DFT results

Formula	Symmetry	Case	Method	Remark	Result
MoN (molybdenum mononitride)	No. 62	Ca impurity, chemical-potential range limited by precipitation of the pure elements or by vacancies forming spontaneously, without other compounds as competing phases	RPBE on r2SCAN geometries	the same calculation in r2SCAN missed its lab check; the perfect host can distort, which makes this less sure; this route is in doubt	equilibrium activation energy for diffusion by the Mo vacancy mechanism, relative to its most stable site (Mo-rich limit) 2.95 eV; equilibrium activation energy for diffusion by the Mo vacancy mechanism, relative to its most stable site (N-rich limit) 2.51 eV
gas-phase conversion of SiH₃N(CH₃)₂ to SiH₃NHC(CH₃)₃ via protonolysis by (CH₃)₃CNH₂ with release of HN(CH₃)₂	-	-	ωB97X-D3(BJ)	-	d(Si-N) for the reacting bond of reactant 1 1.72 angstrom; MBO(Si–N) for the reacting bond in the first reactant 1.11; Hirshfeld partial charge on the Si atom of the first reactant 0.34 e; reacting H-N bond distance in reactant 2 1.02 angstrom; MBO of the reacting H–N bond in reactant 2 0.99
amorphous InGaZnO_x (In/Ga/Zn molar ratio 5/1/6)	-	O atom (bonded to 4 In; 3.28 Å from the defect) at an O vacancy (charge 0; the missing O was bonded to 1 In and 3 Zn; nearest metals In at 1.8 Å, Zn at 1.9 Å, Zn at 2.1 Å, Zn at 2.7 Å and Zn at 3.7 Å)	r²SCAN	not checked against measurements; a learned potential made the glass; with the core hole its sign may differ	O 1s XPS binding energy shift (initial-state approximation) referenced to the mean of all O sites in the defect-free film 0.26 eV; initial-state O 1s core-level shift (CLS) from the same atom's binding energy in the pristine structure -0.16 eV
NiSi₂ (nickel disilicide)	No. 225	substitutional tin on the nickel site (Sn_Ni), chemical-potential range limited by precipitation of the pure elements or by vacancies forming spontaneously, without other compounds as competing phases	optB86b-vdW on r2SCAN geometries	not checked against measurements	heat of solution of bulk tin at the Ni-rich limit 4.97 eV; heat of solution of bulk tin at the Si-rich limit 3.99 eV